Crystal & Space group & Case & Theory & Strain normal to the (0001) plane [%] \\
\hline
MoRu6W & P-6m2, #187 & +3% biaxial strain parallel to (0001) & GGA-PBEsol & -1.996 \\
HfMoN2 & P-6m2, #187 & -3% biaxial strain parallel to (0001) & GGA-PBE & 1.436 \\